Simulation summary

At the rev-vdW-DF2 level, the reaction Ru(cod)(CO)3* → Ru(cod)(CO)2* + CO* on Ru(0001) (cod: 1,5-cyclooctadiene) (remark: the saddle is mainly another motion than the bond's breaking) shows a stretched Ru-O bond length in the TS geometry (bond breaking) of 2.50 Å, a rigid-slab imaginary frequency at the first-order saddle point, given as a positive number of 41 cm⁻¹, a net adsorbate charge at the transition state from Bader analysis of -0.91 e and a ΔE_ZPE‡ for the forward reaction of 0.01 eV.

According to rev-vdW-DF2, the reaction Ru(CH3C(O)CC(CH3)O)(acac)2* → Ru(acac)2* + CH3C(O)CC(CH3)O* on Ru/Si-terminated CsCl-type RuSi(110) (acac: acetylacetonate) has a stretched Ru-O bond length in the TS geometry (bond breaking) of 2.63 Å, a rigid-slab imaginary frequency at the first-order saddle point, given as a positive number of 73 cm⁻¹, a net adsorbate charge at the transition state from Bader analysis of -1.74 e and a ΔE_ZPE‡ for the forward reaction of -0.03 eV.

At the rev-vdW-DF2 level, the reaction RuO4* → RuO3* + O* on Al-terminated RuAl(100) precovered with 2.8 CH3 per nm² (1.07 nm² cell) (remark: the barrier may be too high, as the path starts above the reactants' lowest state) shows a stretched Ru-O bond length in the TS geometry (bond breaking) of 2.29 Å, a rigid-slab imaginary frequency at the first-order saddle point, given as a positive number of 106 cm⁻¹, a net adsorbate charge at the transition state from Bader analysis of -5.24 e and a ΔE_ZPE‡ for the forward reaction of -0.06 eV.